Calculated properties

We ran PBEsol on HSE06 geometries on the B_Mg-Al_Mg associate in MgO (Fm3̄m) (spin-1/2 center with charge +1, near-Cs symmetry) and found that its N↑ − N↓ summed over all Al atoms is 0.00 electrons, its N↑ − N↓ summed over all B atoms is 0.54 electrons, its N↑ − N↓ summed over all Mg atoms is 0.14 electrons and its N↑ − N↓ summed over all O atoms is 0.32 electrons.

We ran DD-r2SCAN on the V_O-Lu_Hf associate in monoclinic HfO₂ (P2₁/c) (O site surrounded by 3 Hf atoms averaging 2.08 Å away, m_tot(q = +1) = 0 μB, m_tot(q = 0) = 1 μB, q = 0 not in its ground-state configuration) (remark: such values missed their lab check) and found that its vertical photoluminescence energy for electron capture at charge +1 is 0.83 eV and its Franck-Condon photoionization energy for electron release from charge 0 is 3.55 eV.

When a C dangling bond (backed by three Si, a C adatom over a second-layer C) with P in place of the C near the interface of SiO2 on the polar faces of 4H-SiC (0.4 Å into the amorphous SiO₂ from interface 1, the Si face (0001) of 4H-SiC against SiO₂) is calculated with HISS (remark: one site in one model; not checked against measurements), the passivation reaction energy (negative if exothermic) exchanging atoms with black P and graphite (Fermi level at mid-gap of 4H-SiC) is -2.40 eV.

When free-standing SnO₂ in the rutile structure (P42/mnm, (110) slab, thickness = 6 cation layers) (2 Ga_Sn and 1 V_O in a bare 2×1 cell of 43 Å², dopants in the first subsurface cation layer) is calculated with r2SCAN+rVV10 (remark: not checked against measurements), the solution energy (taking up β-Ga2O3 and giving off rutile SnO2) is 0.952 eV per Ga and the dopant-induced shift in the vacuum-level step ΔE_vac (dopant side minus far side) is 0.00 eV.

When an O atom (neighbours Ga at 1.84 Å (which has 4 O), Zn at 1.98 Å (4 O), Zn at 2.04 Å (4 O), Zn at 2.21 Å (4 O)) in amorphous gallium zinc oxide with an atomic Ga:Zn ratio of 1:1 (non-defective cell, melt-quench realization 1, spectrum broadened by 1 eV, photon energies calibrated using the experimental ZnO peak) is calculated with r2SCAN with half a core hole (remark: such values missed their lab check; a learned potential made the glass), the leading-edge position of the O K-edge XAS at σ_abs = 0.25 Mb is 532.57 eV, the O K-edge XAS centroid (528–548 eV) is 538.92 eV, the O K-edge NEXAFS peak position (1st of 2) is 536.0 eV and the photon energy of O K-edge absorption peak 2 of 2 is 544.4 eV.

When one Cu adatom on the Ag(111) surface biaxially compressed by 1.5% is calculated with transition-state theory on PBEsol with r2SCAN+rVV10's prefactor (remark: not checked against measurements), the site-to-site jump frequency per path along the easiest direction at 25 °C is 8.2e+10 s⁻¹.

We ran DFT-r2SCAN on Al on Ga's site next to interstitial O in InGaZnO4 (P2/m) (with its cations ordered, net spin 1 μB at charge +1 and 0 μB at charge 0) (remark: one charge would lose its carrier to a band; this method missed its lab check) and found that its (+/0) donor level above the valence band is -0.14 eV and its (+/0) donor level below the conduction band is 1.93 eV.

We ran r2SCAN ΔSCF on an In atom (neighbours O at 2.04, 2.04, 2.07, 2.33 and 2.48 Å; nearest metal In at 3.25 Å; 2.59 Å from the defect) at an O vacancy (charge +2; the missing O was bonded to 4 In; nearest metals In at 2.0 Å, In at 2.6 Å, In at 2.6 Å, In at 2.7 Å and In at 3.6 Å) in amorphous 4:1:1 indium-gallium-zinc oxide (remark: not checked against measurements; a learned potential made the glass; includes a lasting rearrangement of the glass; without the cell's charged background, about 0.2 eV higher per unit of positive charge) and found that its In 3d core-level shift (CLS) from the mean In binding energy in the pristine film is 0.47 eV.

When an O atom (bonded to 2 Ga; to 3 Ga without the defect; 1.63 Å from the defect) at an O vacancy (charge +2; the missing O was bonded to 3 Ga; nearest metals Ga at 1.8 Å, Ga at 2.0 Å, Ga at 2.3 Å, Ga at 2.5 Å and Ga at 3.2 Å) in amorphous indium gallium oxide with an atomic In:Ga ratio of 1:5 is calculated with HSE06 on r2SCAN geometries (remark: such values missed their lab check; a learned potential made the glass; includes a lasting rearrangement of the glass), the ¹⁷O quadrupole coupling C_Q (eQV_zz/h) is -5.43 MHz.

We ran RPBE//r2SCAN+rVV10 on the etch step (*Ge)SiCl3 + *Ge-Cl → *Ge + *Ge + SiCl4(g) (SiCl4 leaving, with a neighbour's Cl; once the site has reacted with 2 Cl2) on (2×1)-reconstructed Si₀.₅Ge₀.₅(100) surface with each dimer atom terminated by one chlorine atom (at the Si that starts bonded to Cl at 2.07, Cl at 2.07, Cl at 2.08, Cl at 2.68 and Ge at 2.55 Å, whose 2.55 Å bond breaks, 1.22 nm² cell) (remark: r2SCAN+rVV10 missed its lab check on desorption; includes the strain of a crowded layer; may include the relief of strain in an etched pit; one random arrangement of the alloy) and found that its ΔE_rxn (to separated products) is -4.05 eV and its desorption energy E_des of the volatile product is -0.17 eV.

When a single quintuple layer of GaInTe₃ in the α-In₂Se₃ type with Te-Ga-Te-In-Te atomic sheets from the bottom (top-tetrahedral reversed form strained to the lattice of the bottom-tetrahedral polar form) is calculated with r2SCAN+rVV10 (remark: not checked against measurements; the reversed form is unstable), the VB maximum at 0.36 of the Γ-to-M segment (upper vacuum level set to zero) is -4.818 eV and the CBM energy at the M point referenced to the top-surface vacuum level is -4.311 eV.

We ran r2SCAN+rVV10 on the reaction Bi(CH3)3(g) → Bi(CH3)2* + CH3* (dissociative adsorption; Bi(CH3)2 goes to the As atom and CH3 to the In atom) at two bonded surface atoms (bare In and bare As) on adsorbate-free InAs(110) (surface supercell of 1.57 nm²) and found that its Bader charge of the reacting As atom at the transition state is -0.83 e, its Bader charge of the reacting In atom at the transition state is 0.88 e, its Bader charge of the reacting Bi atom at the transition state is 1.10 e and its Bader charge of the reacting C atom at the transition state is -0.42 e.